Simulation summary

According to r2SCAN, Y3Mg2Ir2PtZn (Amm2) has an imaginary part of the interband dielectric function at 0.5 eV of 60, an imaginary part of the interband dielectric function at 0.75 eV of 46, an imaginary part of the interband dielectric function at 1 eV of 39, an imaginary part of the interband dielectric function at 1.25 eV of 38, an imaginary part of the interband dielectric function at 1.5 eV of 31 and an imaginary part of the interband dielectric function at 2 eV of 19.
According to r2SCAN, Sc2NiIn2Sn4 (Cmmm) has an imaginary part of the interband dielectric function at 3 eV of 18 and an imaginary part of the interband dielectric function at 5 eV of 8.3.
At the r2SCAN level, Y4Mg (R-3m) shows an imaginary part of the interband dielectric function at 3 eV of 9.5 and an imaginary part of the interband dielectric function at 5 eV of 3.0.
At the r2SCAN level, CaRhGa3 (I4mm) shows an imaginary part of the interband dielectric function at 0.5 eV of 51, an imaginary part of the interband dielectric function at 0.75 eV of 49, an imaginary part of the interband dielectric function at 1 eV of 42, an imaginary part of the interband dielectric function at 1.25 eV of 36, an imaginary part of the interband dielectric function at 1.5 eV of 30 and an imaginary part of the interband dielectric function at 2 eV of 14.